Within r²SCAN, BaMg6Al2 intermetallic [P4/mmm] is found to have a width of hyperbolic range of 0.00 eV and a mean interband ε2 from 800 to 2500 nm of 40.

Within r²SCAN+rVV10, C6H6Cl2KNO3S [P2_1/c] is found to have an elastic constant (C46) of -0.8 GPa.